DFT results

Task: estimate the r²SCAN+rVV10 result for the band of the symmetric Ga-C stretch of CH3 bonded to Ga (mixed with the Ga-O stretch of O bonded to Ga and Si; motion of the slab's own bonds; 2 modes per cell) at the reacting site after the step O-SiMe3* + GaMe3 → O-GaMe2* + SiMe4 (earlier: SiMe3(NMe2) binds at O-H and loses NMe2 as HNMe2) on α-cristobalite SiO₂(101) with a single-silanol density of 4.9 nm⁻² (1.6 nm² per periodic cell) (remark: not checked against measurements; the product may have lower forms; less sure, as it couples to atoms that were held).
Answer: infrared band strength per cell for out-of-plane polarisation 9.0 km/mol